Computed values

Calculations on Nb₂CuO₆ (space group Pbcn) with derived from the RPA on the spins' coupling (on r2SCAN+U's orbitals) (remark: too small to rank the orders) yield a RPA stabilisation of the most favourable antiparallel state with respect to the ferromagnet of 2 meV per magnetic atom.
Calculations on VMgO₂ (space group Fd3̄m) with derived from the RPA on the spins' coupling (on r2SCAN+U's orbitals) yield a RPA stabilisation of the most favourable antiparallel state with respect to the ferromagnet of 215 meV per magnetic atom.
With derived from the RPA on the spins' coupling (on r2SCAN+U's orbitals), we obtain for Co2O3 (space group I-4m2) a RPA stabilisation of the most favourable antiparallel state with respect to the ferromagnet of 373 meV per magnetic atom.
Calculations on manganosite (MnO) with derived from the RPA on the spins' coupling (on r2SCAN+U's orbitals) yield a RPA stabilisation of the most favourable antiparallel state with respect to the ferromagnet of 69 meV per magnetic atom.
With derived from the RPA on the spins' coupling (on r2SCAN+U's orbitals), we obtain for CoF₃ (space group C2/m) a RPA stabilisation of the most favourable antiparallel state with respect to the ferromagnet of 122 meV per magnetic atom.
With derived from the RPA on the spins' coupling (on r2SCAN+U's orbitals), we obtain for Al3CrO6 (space group R-3) a RPA stabilisation of the most favourable antiparallel state with respect to the ferromagnet of 89 meV per magnetic atom.
With derived from the RPA on the spins' coupling (on r2SCAN+U's orbitals), we obtain for Al₂Mn₃Si₃O₁₂ garnet (remark: too small to rank the orders) a RPA stabilisation of the most favourable antiparallel state with respect to the ferromagnet of 3 meV per magnetic atom.
With derived from the RPA on the spins' coupling (on r2SCAN+U's orbitals), we obtain for CuFeO2 (space group Pna21) a RPA stabilisation of the most favourable antiparallel state with respect to the ferromagnet of 227 meV per magnetic atom.
Calculations on FePS₃ (space group C2/m) with derived from the RPA on the spins' coupling (on r2SCAN+U's orbitals) yield a RPA stabilisation of the most favourable antiparallel state with respect to the ferromagnet of 14 meV per magnetic atom.
With derived from the RPA on the spins' coupling (on r2SCAN+U's orbitals), we obtain for Ni₂Fe₁₀O₂₁Se₂ (space group P321) a RPA stabilisation of the most favourable antiparallel state with respect to the ferromagnet of 217 meV per magnetic atom.
With derived from the RPA on the spins' coupling (on r2SCAN+U's orbitals), we obtain for Cr2Ru2O11 (space group R32) a RPA stabilisation of the most favourable antiparallel state with respect to the ferromagnet of 380 meV per magnetic atom.
With derived from the RPA on the spins' coupling (on r2SCAN+U's orbitals), we obtain for CoSr₂O₃Br (space group P2₁/m) a RPA stabilisation of the most favourable antiparallel state with respect to the ferromagnet of 210 meV per magnetic atom.
Calculations on LaNdMn2As2Te2 (space group Pmm2) with derived from the RPA on the spins' coupling (on r2SCAN+U's orbitals) yield a RPA stabilisation of the most favourable antiparallel state with respect to the ferromagnet of 267 meV per magnetic atom.
With derived from the RPA on the spins' coupling (on r2SCAN+U's orbitals), we obtain for Fe₂NiO₄ (space group Imma) a RPA stabilisation of the most favourable antiparallel state with respect to the ferromagnet of 188 meV per magnetic atom.
With derived from the RPA on the spins' coupling (on r2SCAN+U's orbitals), we obtain for MoLiO₂ (space group Fd3̄m) a RPA stabilisation of the most favourable antiparallel state with respect to the ferromagnet of 430 meV per magnetic atom.
With derived from the RPA on the spins' coupling (on r2SCAN+U's orbitals), we obtain for FeRbO₂ (space group Pna2₁) a RPA stabilisation of the most favourable antiparallel state with respect to the ferromagnet of 332 meV per magnetic atom.